Task: estimate the HSE06 on r2SCAN geometries result for a Ga atom (bonded to 4 O; 2.71 Å from the defect) at an O vacancy (charge +2; the missing O was bonded to 1 In and 2 Ga; nearest metals In at 2.1 Å, Ga at 2.6 Å, Ga at 2.7 Å, Ga at 2.8 Å and Zn at 3.0 Å) in InGaZnO4 (amorphous) (remark: such values missed their lab check; a learned potential made the glass; includes a lasting rearrangement of the glass).
Answer: quadrupole coupling C_Q of ⁷¹Ga 26.6 MHz